{"compound": "dibarium nitride", "space_group": "R-3m, #166", "system": "(11-20) slab, 5.9-Å-thick slab", "method": "DFT-PBEsol", "surface energy γ [J m⁻²]": 0.4}
{"compound": "ordered Zr0.5Ti0.5Si", "space_group": "Pmn21, #31", "system": "(100) slab, 3.7-Å-thick slab", "method": "DFT-PBEsol", "remark": "doubtful: it includes the strain energy of another functional's geometry", "surface energy γ [J m⁻²]": 2.1}
{"compound": "L12 Ni3Pd", "method": "DFT-PBEsol", "electronic DOS in a window of about ±0.4 eV centered on the Fermi energy [states/eV per atom]": 1.510, "spin polarisation in the vicinity of the Fermi level [%]": -62.46, "highest spin magnetic moment among all atomic sites [μ_B]": 0.741}
{"compound": "Ga2AlInSc4N8", "space_group": "P2/m, #10", "method": "DFT-PBE", "remark": "doubtful: it includes the strain energy of another functional's geometry", "ΔE_mix vs. P2/m Sc4InAl3N8 and P2/m Sc4InGa3N8 [meV atom⁻¹]": 2.575}
{"compound": "ordered Hf0.8Ti0.2C", "space_group": "R-3m, #166", "system": "B_C defect (site 3 of 3), 5% B doping", "method": "DFT-PBEsol", "electronic DOS in a window of about ±0.4 eV centered on the Fermi energy [states/eV per atom]": 0.171}
{"compound": "Sn2GeSeTe2", "space_group": "P3m1, #156", "system": "(11-20) slab, 4.3-Å-thick slab", "method": "HSE06@PBE", "computed energy gap [eV]": 1.2}
{"compound": "anti-CdI2-type silver(I) oxide", "system": "(11-20) slab, 6.2-Å-thick slab", "method": "MACE-MPA-0 (machine-learned potential)", "surface energy γ [J m⁻²]": 0.8}
{"compound": "Zr10SiAsSb6", "space_group": "P-31m, #162", "method": "MACE-MPA-0 (machine-learned potential)", "mean atomic volume [Å³ per atom]": 21}